Calculated properties

[LDA] TiNbN₂ (P-6m2), [0001] axis strained uniaxially by +1%: calculated bandgap = 0.00 eV
[r²SCAN] LaBiAl₂O₆ (Fm-3m): calculated bandgap = 2.67 eV